{"compound": "gas-phase dissociation HfH(NMe2)2 → Hf(NMe2)2 + H", "method": "CCSD(T)//ωB97X-D3(BJ)", "remark": "not checked against measurements", "bond dissociation energy at 0 K [eV]": 2.82}
{"compound": "cubic rocksalt (B1) AlN with beryllium and tin substituting 8.33% and 8.33% of the cations, respectively", "system": "fully relaxed, single Al40Be4Sn4N48 SQS", "method": "r2SCAN+rVV10", "mean Bader charge of Al [e]": 2.54, "mean Bader charge of Sn [e]": 2.29, "mean Bader charge of Be [e]": 1.74, "mean Bader charge of N [e]": -2.45}
{"compound": "one Br atom on suspended monolayer graphene with a mono-H-terminated V6 vacancy (6 terminated rim atoms)", "method": "RPBE-D3(0) on r2SCAN+rVV10 geometries", "remark": "r2SCAN+rVV10 missed the one such barrier measured; partly strain, at r2SCAN+rVV10's lattice constant", "energy relative to the free atom (at the transition state for passing through) [eV]": 0.88, "energy relative to ½ Br2 (at the transition state for passing through) [eV]": 2.00, "energy relative to an adatom on the pristine sheet (at the transition state for passing through) [eV]": 1.68}
{"compound": "gas-phase ion-pair formation e⁻ + PdF(hfac) → Pd(hfac)⁺ + F⁻ + e⁻", "system": "hfac: hexafluoroacetylacetonato", "method": "r2SCAN-D4//ωB97X-D3(BJ)", "remark": "not checked against measurements", "thermochemical threshold energy at 0 K [eV]": 8.65}
{"compound": "trigonal Ni2Al3 intermetallic", "space_group": "#164", "system": "Rh diffusion via vacancies, on the Al sublattice, in a pair with one Al vacancy", "method": "r²SCAN", "remark": "in the lowest pair an atom of Ni has filled the Al vacancy and left its own site empty", "Bader charge of Rh (in the lowest state) [e]": -1.68, "magnetic moment of Rh (in the lowest state) [μB]": 0, "relaxation volume (in the lowest state) [Å³]": -8.8, "shortest Rh-Ni distance (in the lowest state) [Å]": 2.51, "shortest Rh-Al distance (in the lowest state) [Å]": 2.52}
{"compound": "wurtzite AlN", "space_group": "#186", "system": "Sc_Al–C_N center, charge 0, spin 1/2, about C3v symmetry, nucleus: Sc with 3 N at 2.04 to 2.05 Å and 1 C at 2.12 Å, part of the defect, 2.12 Å from the atom with the most spin", "method": "r2SCAN on HSE06 geometries", "net spin on the atom (in its Voronoi cell) [electrons]": 0.141}
{"compound": "a-InGaZnO (In:Ga:Zn = 1:3:6)", "system": "O atom (bonded to 1 In, 1 Ga and 1 Zn; 3.53 Å from the defect) at an O vacancy holding one H (charge +1; as H on metal; the missing O was bonded to 3 In and 1 Zn; nearest metals In at 2.2 Å, In at 2.5 Å, Zn at 2.5 Å, In at 2.5 Å and In at 3.0 Å)", "method": "r²SCAN", "remark": "not checked against measurements; a learned potential made the glass; without the cell's charged background, about 0.2 eV higher per unit of positive charge; with the core hole its sign may differ", "initial-state O 1s binding-energy shift (relative to its element's mean in the defect-free film) [eV]": -0.45, "initial-state O 1s binding-energy shift (relative to the same atom without the defect) [eV]": 0.05}
{"compound": "amorphous indium-zinc oxide (1:5 In:Zn)", "system": "Zn atom (bonded to 4 O; 3.57 Å from the defect) (the higher in shift of 2 such) at an O vacancy (charge 0; the missing O was bonded to 1 In and 3 Zn; nearest metals Zn at 1.7 Å, Zn at 1.7 Å, Zn at 1.7 Å, In at 2.5 Å and In at 3.4 Å)", "method": "r²SCAN", "remark": "not checked against measurements; a learned potential made the glass; with the core hole its sign may differ", "initial-state Zn 1s binding-energy shift (relative to its element's mean in the defect-free film) [eV]": 0.01, "initial-state Zn 1s binding-energy shift (relative to the same atom without the defect) [eV]": 0.04}
{"compound": "product complex of Ta(N(CH3)2)5 + N2H4 → Ta(N(CH3)2)4(NH2NH) + HN(CH3)2 (gas-phase protolysis)", "system": "singlet state", "method": "ωB97X-D3(BJ)", "Ta-N distance (bond that the reaction breaks) [Å]": 2.42, "Ta-N Mayer bond order (bond that the reaction breaks)": 0.37, "H-N distance (bond that the reaction breaks) [Å]": 2.26, "H-N Mayer bond order (bond that the reaction breaks)": 0.00, "Ta-N distance (bond that the reaction forms) [Å]": 2.08, "Ta-N Mayer bond order (bond that the reaction forms)": 1.01}
{"compound": "glassy SnO2", "system": "reaction Sn-O + H2 → Sn-H + H-O of one molecule with one Sn-O bond, attack on the Sn of an SnO5 unit at one 2.05 Å bond chosen for a low saddle point, leaving O shared by 3 Sn at 102° and 131° to that bond", "method": "PBE0-D3(BJ) on r2SCAN+rVV10 geometries", "remark": "the same calculation in r2SCAN+rVV10 missed its lab check on reaction energies; a learned potential made the glass; other bonds change too; the search is unsure in glasses with a metal; reducing the cations instead may be far more favourable; the attacked bond doesn't fully break", "reaction energy (from the free gas and the empty glass, negative if favourable) [eV]": -0.83}
{"compound": "a-InGaZnO (In:Ga:Zn = 3:1:2)", "system": "In atom (bonded to 5 O; to 6 O without the defect; 3.72 Å from the defect) at an O vacancy with one H 2.0 Å away (charge -1; as H on metal; the missing O was bonded to 3 In; the metals nearest to the vacant site are In at 1.7 Å, In at 1.7 Å, In at 2.2 Å, Ga at 3.6 Å and Ga at 3.6 Å)", "method": "r²SCAN", "remark": "such values missed their lab check, which had only other elements; a learned potential made the glass; metals trap two of the electrons, and in HSE06 such forms are almost never as stable as charge +1", "quadrupole coupling C_Q of ¹¹⁵In [MHz]": -333, "field-gradient asymmetry η": 0.56}
{"compound": "short-circuited SrIrO3(001)/wurtzite GaN(0001)/SrIrO3(001) capacitor with IrO2-terminated electrodes", "system": "8 cation planes, cubic perovskite SrIrO3 electrodes strained to the film, single domain", "method": "r2SCAN+rVV10", "remark": "not checked against measurements", "lower principal strain of the electrode to fit the film (positive if tensile) [%]": -1.6, "higher principal strain of the electrode to fit the film (positive if tensile) [%]": 2.2}
{"compound": "reaction Al(EtCp)I2* → Al(EtCp)I* + I* on Al/Co-terminated CoAl(110)", "method": "harmonic transition-state theory on rev-vdW-DF2", "remark": "this method missed its lab check on barriers; an adsorbate's ring lies on the surface, and has nearly left its metal; the barrier may be far too high, as the path may not begin at the reactant's lowest pose", "log10 of the backward rate constant in s⁻¹ (300 °C, per site at unit coverages)": 6.3}
{"compound": "amorphous gallium-zinc oxide (1:5 Ga:Zn)", "system": "Zn atom (bonded to 4 O; 3.24 Å from the defect) at an O vacancy holding one H (charge -1; as H on metal; the missing O was bonded to 1 Ga and 3 Zn; nearest metals Ga at 1.7 Å, Zn at 1.8 Å, Zn at 2.3 Å, Zn at 2.6 Å and Zn at 3.1 Å)", "method": "LAK on r2SCAN geometries", "remark": "such values missed their lab check; a learned potential made the glass; it may ionize in a larger cell; metals trap two of the electrons, and in HSE06 such forms are almost never as stable as charge +1", "quadrupole coupling C_Q of ⁶⁷Zn [MHz]": 19.1}
{"compound": "interstitial W in amorphous GeSe", "system": "total charge +1, sample mean over the set of cells", "method": "r²SCAN", "remark": "a learned potential made the glass; charge or spin leaves the guest in some cells; a saddle is unconfirmed", "Bader charge of W (at the transition state of migration) [e]": 0.91, "net spin moment (at the transition state of migration) [μB]": 1, "distance from W to its nearest atom (at the transition state of migration) [Å]": 2.36, "strain energy of the glass (at the transition state of migration) [eV]": 5.32}
{"compound": "alpha-quartz SiO2", "space_group": "#154", "system": "S_O–Al_Si center, charge 0, spin 1/2, about C1 symmetry, nucleus: O with 2 Si at 1.61 to 1.62 Å, 3.36 Å from the atom with the most spin", "method": "PBEsol on HSE06 geometries", "isotropic ¹⁷O hyperfine coupling a [MHz]": -4.52, "axial ¹⁷O hyperfine coupling b (A∥ = a + 2b) [MHz]": -1.75, "quadrupole coupling eQVzz/h of ¹⁷O [MHz]": -5.05, "net spin on the atom (in its Voronoi cell) [electrons]": 0.014}
{"compound": "V_As near the interface of coherently strained In0.5Ga0.5As on InP(001)", "system": "6.6 Å from interface 1 on the In0.5Ga0.5As side, at a site with 2 Ga and 2 In nearest neighbours", "method": "HSE", "remark": "one site in one model; this method missed its lab check", "isotropic Ga-69 hyperfine coupling of the atom with the most spin (charge state -2) [MHz]": 862.4}
{"compound": "amorphous indium-gallium oxide (2:1 In:Ga)", "system": "O atom (bonded to 3 In and 1 Ga; 3.78 Å from the defect) at an O vacancy holding one H (charge -1; as H on metal; the missing O was bonded to 1 In and 2 Ga; nearest metals Ga at 1.8 Å, Ga at 2.0 Å, In at 2.4 Å, Ga at 2.8 Å and In at 3.1 Å)", "method": "HSE06 on r2SCAN geometries", "remark": "such values missed their lab check; a learned potential made the glass; it may ionize in a larger cell; metals trap two of the electrons, and in HSE06 such forms are almost never as stable as charge +1", "quadrupole coupling C_Q of ¹⁷O [MHz]": -2.06}
{"compound": "V_O near the a-La2O3/a-HfO2 interface", "system": "layer: amorphous HfO2, distance from interface 2: 4.1 Å, bonded atoms: 3 Hf", "method": "HSE", "remark": "one site in one model; the glass itself may hold the carrier; this method missed its lab check; includes rebonding", "mass-weighted displacement ΔQ between the charge states (0/-2) [amu^½ Å]": 11.4}
{"compound": "a-InGaZnO (In:Ga:Zn = 1:3:2)", "system": "H atom (neighbours In at 1.79 Å (which has 4 O), Zn at 2.11 Å (4 O); nearest O at 2.52 and 2.66 Å) at an O vacancy with one H 2.5 Å away (charge -1; as H on metal; the missing O was bonded to 2 In, 1 Ga and 1 Zn; the metals nearest to the vacant site are In at 1.8 Å, In at 1.9 Å, Ga at 2.3 Å, Zn at 2.5 Å and Zn at 3.7 Å)", "method": "LAK on r2SCAN geometries", "remark": "such values missed their lab check, which had only other elements; a learned potential made the glass; metals trap two of the electrons, and in HSE06 such forms are almost never as stable as charge +1", "quadrupole coupling C_Q of ²H [MHz]": 0.049, "field-gradient asymmetry η": 0.28}
{"compound": "amorphous MgAl2O4", "system": "one H2 molecule, at one cell's lowest site, centred 2.37 Å from the nearest atom of the undisturbed glass, closest contact H to O 2.31 Å", "method": "rev-vdW-DF2 on r2SCAN+rVV10 geometries", "remark": "not checked against measurements; a learned potential made the glass", "solution energy (from the free gas, negative if bound) [eV]": 0.35}
{"compound": "Ge(111) whose top-layer Ge atoms each carry one F", "system": "etch step (*Ge)2GeF2 + HCl(g) → (*Ge)GeClF2 + *GeH (HCl breaking the Ge-Ge back bond; once the site has reacted with 1 F2), periodic surface cell, 1.25 nm² in area", "method": "rev-vdW-DF2//r2SCAN+rVV10", "remark": "not checked against measurements; an adsorbed atom starts beneath the surface; other bonds change too", "reaction energy (from the separated reactants to the product) [eV]": 0.06}
{"compound": "β-phase Ga2O3 (C2/m) doped on Ga sites to Nb/(Nb + Ga) = 1.67 at.% (6.3×10²⁰ Nb atoms/cm³)", "system": "r2SCAN cell dimensions of the dopant-free crystal, periodic neutral dopants on 6-coordinate sites with O ligands, local point group m, spin-orbit effects excluded", "method": "LAK on r2SCAN geometries", "remark": "not checked against measurements; dopant states pin the Fermi level, so the carrier count is an estimate", "mean energy of the lowest majority-spin Nb d level in the conduction band (above the valence band edge) [eV]": 3.99, "bottom of the lowest majority-spin Nb d level in the conduction band (above the valence band edge) [eV]": 3.98, "top of the lowest majority-spin Nb d level in the conduction band (above the valence band edge) [eV]": 4.00, "filling of the lowest majority-spin Nb d level in the conduction band [%]": 18, "share on Nb of the lowest majority-spin Nb d level in the conduction band [%]": 77}
{"compound": "bond-breaking step (CH3)3CNH2* → CH3C(CH2)(CH3)NH2* + hydrogen adatom on molybdenum (110) with a preadsorbed C6H6 density of 1.7 nm⁻²", "system": "slab area 1.75 × 10⁻¹⁴ cm² per cell", "method": "r2SCAN+rVV10//rev-vdW-DF2", "remark": "the same calculation in rev-vdW-DF2 missed its lab check on clean surfaces' barriers; the clean surface's cell may differ in width", "energy of the transition state less that on the clean surface, both relative to the gas [eV]": 0.18}